First-principles data

Compound & Space group & Method & Result \\
\hline
YHf3N4 & P63/mmc & DFT-r2SCAN & theoretical density 11.57 g/cm³; ΔE vs. competing phases 39 meV atom⁻¹; E_coh 7.25 eV per atom; N(E_F) 0.28 per eV per atom \\
MnSrS₂ & No. 62 & r²SCAN+rVV10 & theoretical density 3.75 g/cm³; ΔE vs. competing phases 13 meV atom⁻¹; E_coh 4.66 eV per atom \\